DFT results

| crystal | case | theory | remark | result |
|---|---|---|---|---|
| am-InGaZnO4 with a surface OH concentration of 6.9 per nm² | Cl atom (in Cl2Ga; bonded to Ga; one of 2 alike) of reacted GaCl3 (split into Cl2Ga (on O) and Cl (on Zn)), coverage 0.86 per nm² | r2SCAN+rVV10 | one small patch, and a learned potential made the glass; the surface is metastable, as it has a lower form; other products may be lower | Cl–Ga bond length 2.12 Å; perpendicular height above the outermost heavy atom of the adsorbate-free substrate 2.4 Å |
| dimerized Si(100) (2×1) with a monolayer of Cl, one on each dimer atom | surface Cl atom (bonded to Ga of the adsorbate; 2.6 Å above the adsorbate-free surface's top heavy atom) beside reacted GaMe3 (split into C2H6ClGa (with Cl from the slab, with no bond to the surface) and CH3 (on Si)), coverage 0.85 per nm² | r2SCAN+rVV10 | other products may be lower | Cl–Ga bond length to the adsorbate 2.18 Å |